First-principles data

Formula; Symmetry; System; Theory; Result
AgZn2GaSe4; I-42m; -; r2SCANh; magnetic moment 0.00 μB/atom
ZnCN2; P42/mmc; (112) surface; r2SCAN; surface energy 0.38 J m⁻²
YCrO3; Pnma; -; r2SCAN with independent particles and HSE06's gap, at long wavelengths; "static birefringence Δn (IPA) 0.035; zero-frequency IPA refractive index n(0) 2.09"
Ag2ZnSiS4; Pc; gap: HSE06, wavelength: 589, thickness: 500; an independent-particle absorption spectrum (r2SCAN+rVV10, shifted to HSE06's gap); "computed blueshift of the optical absorption onset from the electronic band gap 0.20 eV; refractive index n (λ = 589 nm) 2.49; optical anisotropy Δn (589 nm) 0.059"
ThCu2Sn2; P4/nmm; -; r2SCAN; V/N 20.8 Å3/atom
NaSb3O4Br2; Amm2; -; HSE06; computed band gap E_g 2.43 eV
Ca3Cu4Sn4; Immm; -; r2SCAN; V/N 21.4 Å3/atom
CuAu6Zn2; P42/mnm; -; r2SCAN; bulk modulus 146 GPa
YIn7; P4/mmm; -; r2SCAN; "calculated density 7.25 g/cc; energy relative to competing phases 50 meV/atom; DOS at E_F 0.45 per eV per atom"
PbTi3O7; P21/m; -; r2SCAN with the gap of HSE06, with independent particles; "largest principal value of the long-wavelength refractive index n_∞ 2.37; Wemple–DiDomenico oscillator energy 7.0 eV"
Cd4BeTe5; I-4; -; r2SCAN; phonon thermal conductivity κ_ph in the direction where it is highest, from the Boltzmann equation with r2SCAN at 300 K 4.05 W m⁻¹ K⁻¹
In2GeS; P-4m2; -; r2SCAN+rVV10; "modulus of rigidity 24 GPa; modulus of elasticity 63 GPa"